First-principles data

| Formula | Space group | System | Method | Remark | Result |
|---|---|---|---|---|---|
| (100) Ga6TaY surface | No. 107 | 4.0 Å thick film | r2SCAN | doubtful: the cells may differ in a second way, such as a distortion that only some of them made, so their differences needn't come from the stated change | mean density of states in a window of roughly ±0.2 eV centred on EF 0.517 states/eV per atom |
| (100) RuWO4 surface | No. 65 | 13.6 Å thick film | r2SCAN | - | mean density of states in a window of roughly ±0.2 eV centred on EF 0.555 states/eV per atom |
| W2NbSi6 | No. 12 | - | PBE | - | mean density of states in a window of roughly ±0.2 eV centred on EF 0.276 states/eV per atom |
| Zn2CuNi | No. 123 | - | PBE | - | mean density of states in a window of roughly ±0.2 eV centred on EF 0.415 states/eV per atom; average Fermi velocity 6.772 10⁵ m/s |